First-principles data

According to rev-vdW-DF2, MgSnF6 (magnesium hexafluorostannate) (space group C2/m, monoclinic) (remark: doubtful) has a hole mass (harmonic mean over directions) of 4.802 m_e.